When CdHgSeTe (space group P3m1, #156) is calculated with PET-OMat-S (machine-learned potential), the G_VRH is 12.99 GPa, the VRH Young's modulus is 34.91 GPa, the C11 is 54.62 GPa, the C12 is 30.79 GPa, the C13 is 24.71 GPa and the C33 is 66.49 GPa.
We ran PBEsol on a (100)-oriented TiVO4 surface (space group Cmmm, #65) (12.9 Å thick film) and found that its net spin moment is 0.17 μB/atom.
When Na2LiGa3S3Se3 (space group P31m, #157) is calculated with PBEsol (remark: doubtful: it includes the strain energy of another functional's geometry), the formation energy per atom is -0.79 eV atom⁻¹.
We ran PBE on a (100)-oriented YNi2P2 surface (space group I4/mmm, #139) (5.7 Å thick film) (remark: doubtful: it includes the strain energy of another functional's geometry) and found that its surface energy per unit area is 1.61 J/m^2.